Calculated properties

## Ag₂Cu₂BiSb (P4̄m2)
WC results
remark: doubtful: it includes the strain energy of another functional's geometry
energy of mixing from AgCuSb and AgCuBi in the F-43m structure: 0.328 meV/atom